[optB88-vdW//rev-vdW-DF2] reaction RuCl4* + H* → RuCl3* + HCl* on Al-terminated RuAl(100) precovered with 16.7 H per nm², supercell area of 1.07 nm² (remark: the same calculation in rev-vdW-DF2 missed its lab check on clean surfaces' barriers; the layer rearranges into a higher form than its reference, and a lower one may exist; it may split as it lands; the barrier may be too high, as the path starts above the reactants' lowest state; only an estimate, as no saddle converged; further bonds break past the saddle): activation barrier from the separately adsorbed reactants = 4.01 eV
[r2SCAN] alpha-Al2O3 (R-3c), C on Al's site next to La on Al's site, charge 0, C1 symmetry, atom: the defect's C, with 3 O as neighbours: on-site force constant (stiffest axis, with all other atoms held) = 55.7 eV/Å², on-site force constant (middle axis, with all other atoms held) = 38.4 eV/Å², on-site force constant (softest axis, with all other atoms held) = 22.4 eV/Å²
[RPBE] hexagonal Co (No. 194), (0001)[1-100] shear at a constant hydrostatic pressure of 4 GPa, other stress components relaxed, stress and strain relative to the hydrostatic state: true shear stress (at 1.4% shear strain) = 1.36 GPa, true shear stress (at 3.5% shear strain) = 3.31 GPa, true shear stress (at 5.2% shear strain) = 4.75 GPa, true shear stress (at 6.1% shear strain) = 5.31 GPa, true shear stress (at 7% shear strain) = 5.77 GPa, true shear stress (at 7.9% shear strain) = 5.98 GPa
[PBEsol] Sb impurity at the bcc-Mo Σ13(510)[001] STGB, solute coverage of one atom per 0.76 nm² (remark: the same calculation in r2SCAN missed its lab check): segregation energy from a substitutional site in bulk Mo (negative if bound) (most stable site) = -1.11 eV
[r2SCAN-D4/SMD//B3LYP-D4 with no outer waters and a literature proton hydration energy] aqueous [Cu(C3H5O3)(H2O)4]⁺ + e⁻ → [Cu(C3H5O3)(H2O)2] + 2 H2O, ligand, in any protonation state: L-lactate (remark: the same calculation in ωB97M-V/SMD missed its lab check; the method's mean absolute error on like measurements is 0.26 V): standard reduction potential vs SHE = 0.17 V
[one-shot HSE06 on r2SCAN+rVV10 orbitals and geometries] unsupported 6-cation-layer Hf0.5Zr0.5O2 (001) slab cleaved from the monoclinic P21/c phase, Hf and Zr in alternate planes, 2×1 cell, bare, doped with 1 Ta for Hf and 1 N for O per 53 Å² cell, dopants in the second cation layer at the face with the lower vacuum level before doping (remark: not checked against measurements): solution energy (taking up monoclinic TaON and giving off monoclinic HfO2) = 0.441 eV per Ta
[r2SCAN+rVV10] amorphous SiO2 surface model (OH coverage = 4.1 nm⁻²), band of the Si-O stretch of OH bonded to Si (the lower in wavenumber of 2 such; one mode per cell) at the reacting site before the step O-H* + O-Ru(EtCp)* → (O)2Ru* + EtCpH (earlier: Ru(EtCp)(dmpd) binds at O-H and loses dmpd as Hdmpd; dmpd = 2,4-dimethylpentadienyl), 1.5 nm² surface cell (remark: not checked against measurements; one small patch, and a learned potential made the glass): infrared intensity (per cell, field normal to the surface) = 16 km/mol
[HSE06] Si on C's site near the interface of SiO2 on 4H-SiC(11-20), 0.5 Å into the 4H-SiC from interface 1, at a site bonded to 4 Si (remark: one site in one model): net spin moment (charge state +2) = 0.00 μB, length of the Si atom's shortest bond, to O (charge state +2) = 1.804 Å, intrinsic atomic orbital (IAO) charge of the Si atom (charge state +2) = 0.13 e
[r2SCAN+rVV10] bare Ru(0001), band of the symmetric Si-Cl stretch of Cl bonded to Ru and Si (mixed with the Ru-Si stretch of Si bonded to three Cl and Ru; one mode per cell) at the reacting site after the step SiCl4 → SiCl3* + Cl*, 1.0 nm² cell (remark: the product may have lower forms): mean length of the stretching bonds = 2.177 Å, Cartesian force constant between the bond's two atoms (along the bond) = 6.4 eV/Å², share of the named motion in the band = 57 %
[LAK on r2SCAN geometries] amorphous Ga2O3, O atom (bonded to 3 Ga; 3.63 Å from the defect) at interstitial H (charge -1; as a hydroxyl; nearest metals Ga at 2.3 Å, Ga at 2.3 Å, Ga at 2.4 Å, Ga at 2.5 Å and Ga at 2.9 Å) (remark: such values missed their lab check; a learned potential made the glass; metals trap two of the electrons; includes a lasting rearrangement of the glass): quadrupole coupling C_Q of ¹⁷O = 5.32 MHz
[r2SCAN+rVV10//rev-vdW-DF2] *SiI2N(C(CH3)(NCH3))(CH3) → *Me-amd + *SiI2 on CoSi2(110) (Co/Si-term.), Me-amd: N,N'-dimethylacetamidinate (remark: not checked against measurements; an adsorbate has partly split): reaction energy (each species adsorbed separately) = -0.20 eV
[r2SCAN+rVV10] hydroxylated (111) surface of bixbyite In2O3 with a bridging OH density of 3.4 nm⁻², band of the symmetric Mo-O stretch of O bonded to In and Mo (one mode per cell) at the reacting site after the step O-H* + MoO2Cl2 → O-MoO2Cl* + HCl, 1.8 nm² surface cell (remark: such values missed their lab check in r2SCAN+rVV10; the product may have lower forms): harmonic wavenumber = 967 cm-1, harmonic wavenumber with D in place of H = 967 cm-1
[HSE06] tetragonal SrTiO3 (I4/mcm), Re on Ti's site, charge +2, spin 1/2, about C1 symmetry, nucleus: O with 1 Re at 1.91 Å, 1 Ti at 2.09 Å and 2 Sr at 2.73 Å, 1.91 Å from the atom with the most spin, mean of 2 alike (remark: some of the distortion may be the host's own): principal ¹⁷O hyperfine value (smallest in size) = 8.70 MHz, principal ¹⁷O hyperfine value (middle in size) = 9.77 MHz, principal ¹⁷O hyperfine value (largest in size) = -31.3 MHz, core-polarization part of the isotropic ¹⁷O hyperfine coupling = 9.62 MHz
[r2SCAN-D4//ωB97X-D3(BJ)] an intermediate of the gas-phase protolysis SiH(N(CH3)2)3 + HBr → SiHBr(N(CH3)2)2 + HN(CH3)2, singlet, whose only reacting bonds are the old Si-N and the new H-N (remark: not checked against measurements): enthalpy at 298 K relative to the separated reactants = -64.3 kJ/mol
[HSE06] single Si vacancy in the near-interface region of HfSiO4 on (001)-oriented Si, 8.6 Å into the Si from interface 1, upper (001) face of Si against HfSiO4, site bonded to 4 Si, EF at the Si VBM, vs. Si (remark: one site in one model; the defect moves or rebonds away from this site; not converged with the cell's size; not checked against measurements): formation energy (charge -1) = 4.74 eV
[r2SCAN+rVV10 on rev-vdW-DF2 geometries] bare AlN(10-10) surface, ordered monolayer of the alcohol C10H5F17O (R-OH → RO* + H*, R = 1H,1H,2H,2H-perfluorodecyl, H* on a surface anion), Γ = 2.59 molecules nm⁻², 2/cell (remark: this kind of calculation missed its lab check; such changes were mostly too negative): change in work function on coating (the step in the vacuum level, with no band bending) = -0.62 eV
[r2SCAN] cubic TaC (No. 225), Pd impurity, rich limits from the elemental reference phases or the onset of spontaneous vacancy formation, neglecting secondary compound phases (remark: not checked against measurements): equilibrium activation energy of diffusion as an interstitial, from its most stable site (Ta-rich) = 7.34 eV, equilibrium activation energy of diffusion as an interstitial, from its most stable site (C-rich) = 7.55 eV
[transition-state theory with Eckart tunneling on ωB97M-V//ωB97X-D3(BJ) (ωB97X-V for some structures)] gas-phase oxidative addition Ru(cymene) + HF → RuH(cymene)F, cymene: p-cymene (remark: this method missed its lab check on rates; needs a change of spin, so may be far slower; may be far slower at low pressure): log10 of the reaction probability per collision (100 °C, triplet path, high-pressure limit) = -7.2, log10 of the reaction probability per collision (200 °C, triplet path, high-pressure limit) = -6.4, log10 of the reaction probability per collision (300 °C, triplet path, high-pressure limit) = -5.9, log10 of the reaction probability per collision (400 °C, triplet path, high-pressure limit) = -5.5
[HSE06-D3(BJ)//r2SCAN+rVV10] non-crystalline GaF3, ligand transfer F* + Sn(acac)2 → acac* + SnF(acac), which hands acac to a top Ga atom (originally bonded to 5 F), 1.39 nm² supercell (remark: r2SCAN+rVV10 missed its lab check on barriers; a lower path may exist; a more strongly bound state lies off this path; one site of one small amorphous model): overall barrier (largest rise from any state to a later one, desorption included) = 0.97 eV
[binary-encounter-Bethe (BEB) theory on Hartree-Fock orbitals with an ωB97M-V threshold] gaseous Rh(C2H4)(CO), name: carbonyl(ethylene)rhodium (remark: not checked against measurements): electron-impact ionization rate coefficient (Maxwellian electrons, kT = 2 eV) = 6e-16 m³/s, electron-impact ionization rate coefficient (Maxwellian electrons, kT = 3 eV) = 3.8e-15 m³/s
[DD-RSH-CAM] Al7BN8 (Cm), Cr on Al's site, an ordered alloy, on the 4b site with 4 N neighbours at a mean 1.90 Å (remark: less sure for a partly filled d or f shell; this method missed its lab check): transition level above valence band (-1/-2) = 5.20 eV, transition level below conduction band (-1/-2) = 0.69 eV
[r2SCAN + harmonic transition-state theory] a Si dangling bond (backed by two Si and one Ge) near the interface of HfO2/SiO2 on Si0.75Ge0.25(001) strained to Si, 0.4 Å into the Si0.75Ge0.25 from interface 1, the upper (001) face of Si0.75Ge0.25 against SiO2, total charge 0, reaction: Si• + HCl → Si-Cl + H (remark: one path at one site in one model; the released atom ends up bonded, not free; an end point may not be fully relaxed; only H's modes are counted, with one too many at the saddle; no tunnelling; not checked against measurements): kinetic isotope effect on the forward rate, hydrogen over deuterium (at 125 °C) = 2.4, kinetic isotope effect on the forward rate, hydrogen over deuterium (at 400 °C) = 1.6
[r2SCAN] cubic OsSi (No. 221), self-supporting film (orientation (110), thickness 1.25 nm), 6-layer slab (remark: not checked against measurements): excess energy over the bulk crystal (0 K) = 0.237 eV/atom, excess energy per nominal surface area (0 K) = 1.87 J/m²
[r2SCAN+rVV10 on rev-vdW-DF2 geometries] bare Cu(110), ordered monolayer of the thiol C10H5F17S (R-SH → RS* + ½ H2, R = 1H,1H,2H,2H-perfluorodecyl), 2.79 molecules per nm², 1 per cell (remark: this kind of calculation missed its lab check; without the metal adatoms that real thiolates bind; such changes were mostly too negative; a thicker slab binds a little more weakly): change in work function on coating = 0.32 eV
[ωB97M-V/SMD//B3LYP-D4] second transition state for Sn–O bond cleavage in Sn(OH)3-OSn(OH)3 (SnO2 cluster model) by H3PO4 in aqueous solution, 3 further explicit waters, etchant at 1 mol/L, a path on which the metal first binds the new group; at this point: Sn-O breaks: intrinsic atomic orbital charge on the central Sn = 2.00 e, intrinsic atomic orbital charge on the leaving O = -0.86 e
[DD-r2SCAN] alpha-quartz GeO2 (No. 152), substitutional N impurity at the O site paired with a substitutional N impurity at the O site, ground-state structure at each charge state q (remark: the pair may not be bound; its two charges lie on unlike sites or axes; not checked against measurements): transition level above valence band (0/-2) = 5.55 eV, pressure coefficient of the transition level's height above the valence band (0/-2) = 73 meV/GPa, pressure coefficient of the transition level's depth below the conduction band (0/-2) = -26 meV/GPa
[PBEsol ΔSCF on r2SCAN+rVV10 geometries] clean NiSi(010) surface (indexed in Pnma with b as the shortest axis), O atom (bonded to C; O-C 1.19 Å; one of 2 alike) of intact adsorbed dicobalt hexacarbonyl tert-butylacetylene, θ = 0.44 nm⁻² (remark: its lab check passed, but had no case like this; the thin slab distorts; the surface is metastable, as it has a lower form; partly dissociated, with a bond stretched by over 18%; a bond of the surface opens): core-level O 1s binding energy (from the Fermi level, calibrated to one measured line) = 530.88 eV
[HSE06-D3(BJ)//r2SCAN+rVV10 with a ωB97M-V cluster correction] Si(100)-(2×1) with a monolayer of hydrogen (one H on every dimerized Si), reaction Si-H* + InMe2(dmp) → Si-InMe(dmp)* + CH4 (ligand exchange on a hydrogen-ended surface; dmp = 3-dimethylaminopropyl), cell area 1.18 nm² (remark: not checked against measurements): activation barrier (from the adsorbed state) = 1.58 eV, transition-state energy (relative to the separated reactants) = 0.95 eV, reverse barrier (from the adsorbed products) = 2.29 eV
[RPBE//rev-vdW-DF2] the reaction CoCp(CO)2* → CoCp(CO)* + CO* on Co/Si-terminated CoSi(100) precovered with 6.4 Cl per nm², 1.56 nm² cell (remark: the barrier may be too high, as the path starts above the reactants' lowest state): energy of the transition state less that on the clean surface, both relative to the gas = 2.43 eV
[HSE06+rVV10 on r2SCAN+rVV10 geometries] one Fe atom on suspended single-layer 1H-MoSe2 with a vacancy cluster of one Mo plus three nearest-neighbour Se atoms, cut from the top face (remark: not checked against measurements; leaving the opening costs more): barrier to pass through the sheet from where it lands (from above) = 0.12 eV, barrier to pass through the sheet from where it lands (from below) = 0.04 eV
[vdW-DF2] tetrakis(dimethylamido)zirconium on clean Pd(111), adsorbed without dissociation, 0.95/nm² (remark: the same calculation in r2SCAN+rVV10 missed its lab check): adsorption energy (negative if bound) = -2.04 eV
[PBEsol (partly with r2SCAN force constants) + T-matrix] tetragonal rutile SnO2, substitutional Al impurity at the Sn site, net charge -1 e (remark: not checked against measurements; the defect's scattering is probably a little low; a charged defect's resonance can depend on the cell's size): lowest resonant phonon-scattering frequency (sharp or broad, from the scattering phase shifts) = 4.3 THz